Simulation summary

Task: estimate the r2SCAN with HSE06 band edges result for substitutional Re on the Zr site in t-ZrO$_{2}$.
Answer: unpaired electrons (charge +3) 0.00, unpaired electrons (charge +2) 1, unpaired electrons (charge +1) 2, unpaired electrons (charge 0) 1 and unpaired electrons (charge -1) 0.00

Q: What does r2SCAN with HSE06 band edges give for substitutional Mn on the Mo site in DyMoO$_{4}$Cl (C2/m) (remark: further charges may be stable)?
A: The unpaired electrons (charge +1) is 0.00, the unpaired electrons (charge 0) is 1, the unpaired electrons (charge -1) is 2 and the unpaired electrons (charge -2) is 3.

Task: estimate the r2SCAN+rVV10 with HSE06 band edges result for substitutional N on the Se site in AgMg$_{2}$InSe$_{4}$ (Cm) (2a site at (0.19, 0, 0.2)).
Answer: unpaired electrons (charge 0) 1 and unpaired electrons (charge -1) 0.00

Q: What does r2SCAN+rVV10 with HSE06 band edges give for substitutional Sn on the In site in Li$_{2}$In$_{2}$SiSe$_{6}$ (Cc) (4a site at (0.02, 0.4, 0.31))?
A: The unpaired electrons (charge +1) is 0.00, the unpaired electrons (charge 0) is 1 and the unpaired electrons (charge -1) is 0.00.

Q: What does r2SCAN with HSE06 band edges give for substitutional Eu on the Zn site in Zn$_{2}$SnO$_{4}$ (Cmmm) (remark: further charges may be stable)?
A: The unpaired electrons (charge +1) is 6.

Task: estimate the r2SCAN+rVV10 with HSE06 band edges result for substitutional Sr on the Ag site in Ag$_{2}$HgI$_{4}$ (P-42m).
Answer: unpaired electrons (charge +1) 0.00, unpaired electrons (charge 0) 1 and unpaired electrons (charge -1) 0.00

Task: estimate the r2SCAN+rVV10 with HSE06 band edges result for substitutional Al on the C site in C$_{22}$H$_{14}$ (P2$_{1}$) (2a site at (0.45, 0.62, 0.85)).
Answer: unpaired electrons (charge +1) 0.00, unpaired electrons (charge 0) 1 and unpaired electrons (charge -1) 0.00

Q: What does r2SCAN with HSE06 band edges give for a Co vacancy in CoP$_{2}$ (P2$_{1}$/c) (remark: further charges may be stable)?
A: The unpaired electrons (charge +1) is 0.00 and the unpaired electrons (charge 0) is 1.

Task: estimate the r2SCAN+rVV10 with HSE06 band edges result for a Bi vacancy in smirnite (Bi$_{2}$O$_{2}$(TeO$_{3}$)) (Wyck. 4c, x/a = 0.38, y/b = 0.25, z/c = 0.48) (remark: further charges may be stable).
Answer: unpaired electrons (charge +2) 1, unpaired electrons (charge +1) 2, unpaired electrons (charge -1) 0.00 and unpaired electrons (charge -3) 0.00

Task: estimate the r2SCAN with HSE06 band edges result for the Ge self-interstitial in CaGe$_{4}$O$_{9}$ (C2).
Answer: unpaired electrons (charge +4) 0.00, unpaired electrons (charge +2) 0.00, unpaired electrons (charge +1) 1, unpaired electrons (charge 0) 0.00 and unpaired electrons (charge -2) 0.00

Q: What does r2SCAN with HSE06 band edges give for an interstitial Na atom in rutile (TiO$_{2}$) (remark: further charges may be stable)?
A: The unpaired electrons (charge +1) is 0.00 and the unpaired electrons (charge 0) is 1.

Q: What does r2SCAN+rVV10 with HSE06 band edges give for an interstitial H atom in K$_{3}$BAs$_{2}$ (C2/c)?
A: The unpaired electrons (charge +1) is 0.00, the unpaired electrons (charge 0) is 1 and the unpaired electrons (charge -1) is 0.00.